ordered Ga0.5In0.5S [R3m] by PBEsol (remark: doubtful: it relaxed to a cell whose proportions differ from the given one's by over 8%) → lowest optical phonon at the zone centre (negative if imaginary) 44.37 cm⁻¹
InMgS4Sc [Imma] by PBEsol → mean electron effective mass 0.18 electron masses
InLi3Na2O4 [C2] by r2SCAN+D3(BJ)-ATM (remark: doubtful: it includes the strain energy of another functional's geometry) → formation energy -1.72 eV per atom
Ba2InTaO6 [Fm-3m] by PBEsol → volume 14.1 Å³ per atom
AuCuLiPSe4 [I-4], +1% strain applied along the [001] axis by vdW-DF-cx → calculated band gap 0.46 eV
LuRuIrGa2 [I-4m2] by SOGGA → density of states within about 0.2 eV of the Fermi level 0.511 states/eV per atom
LaP2Pt2Sr [P-3m1] by PET-MAD-S 1.6 (machine-learned potential) → formation energy -1.41 eV per atom
Au4HfMn [P4/mmm], 4 GPa by LDA → net magnetic moment 0.66 μB per atom
Au2In2MgNa [P-3m1] by HSE06 → bulk modulus 54 GPa
C2Ir [Immm] by PBEsol → density of states within about 0.4 eV of the Fermi level 0.349 states/eV per atom, highest zone-centre vibration of the computed cell 1495 cm⁻¹
Al6Rh4TaTi [I4/mmm] by PBEsol → bulk modulus 180 GPa
AuSnAs [R3m] by PBEsol → mean electron effective mass 0.06 electron masses
CuSbSn [F-43m] by PBEsol → volume 22.5 Å³ per atom
ClInS [P3m1] by r2SCAN0 → calculated band gap 4.15 eV
Cu3S3SeV [R3m] by AM05+U → volume 20.0 Å³ per atom
Bi2InS3Sc6 [C2/m] by r2SCAN (remark: without LO-TO splitting) → highest zone-center phonon frequency 345 cm⁻¹
TaCu3 [Fm-3m] by PBEsol (remark: without LO-TO splitting) → highest zone-center phonon frequency 223 cm⁻¹
O6PbSrTi2 [Pmm2] by MACE-MPA-0 (machine-learned potential) (remark: without LO-TO splitting) → highest zone-center phonon frequency 703 cm⁻¹
Cu2HgSiSTe2Se [Cm] by HSE06 → calculated band gap 1.10 eV
AgBa2FO2 [R-3m] by DD-r2SCANH → calculated smallest direct gap 5.186 eV
BCuGaKO4 [I-4] by MS1 → calculated band gap 0.78 eV
RbCdInBr6 [P312], on the lattice of RbCdInCl6 by r2SCAN → static dielectric constant 6.8
LiThNTe [R-3m] by PBEsol → elastic constant C13 39.03 GPa, elastic constant C33 117.8 GPa, elastic constant C44 43.25 GPa, Poisson's ratio (Hill average) 0.265, longitudinal speed of sound in a polycrystal 4.059 km/s, transverse speed of sound in a polycrystal 2.294 km/s
NiRuTa2 [P4/mmm] by PET-OMat-S (machine-learned potential) → shear modulus (Hill average) 59.38 GPa, Young's modulus (Hill average) 163.6 GPa, elastic constant C11 259.3 GPa, elastic constant C12 200.3 GPa, elastic constant C13 196.3 GPa, elastic constant C33 307.7 GPa
ordered LiIn0.5Ga0.5Te2 [I-4], 8 GPa by r2SCAN → static dielectric constant 9.3
ordered SrGe0.5Si0.5N2 [I-4] by TASK → hole mass (harmonic mean over directions) 1.320 m_e
ordered Mg0.5Hg0.5Te [I-42d] by r2SCAN+SOC → volume 34.4 Å³ per atom
monoclinic Cu2S3Si [Cc], +3% isotropic strain within the (001) plane by CHGNet 0.3.0 (machine-learned potential) → volume 18.2 Å³ per atom
Ba2F2PSbZn2 [P4mm] by r2SCAN → formation energy -2.04 eV per atom
Ti4N [Cmmm] by MACE-MPA-0 (machine-learned potential) → bulk modulus 149 GPa
C2O2Rb [C2/m] by LDA → mean electronic relative permittivity 2.687, long-wavelength refractive index (mean over directions) 1.639
Ba3Nb2O9Sr [P-3m1] by r2SCAN (remark: without LO-TO splitting) → highest zone-center phonon frequency 830 cm⁻¹